DFT results

[PBEsol on HSE06 geometries] hexagonal GaN, Ca_Ga-Be_Ga, charge -1, spin 1/2, about C1 symmetry, nucleus: Ga with 4 N at 1.94 to 1.96 Å, 3.25 Å from the atom with the most spin (remark: the isotropic part lacks core polarization): gallium-69 contact hyperfine constant = -19.5 MHz, ⁶⁹Ga anisotropic hyperfine parameter b (A∥ = a + 2b) = 0.64 MHz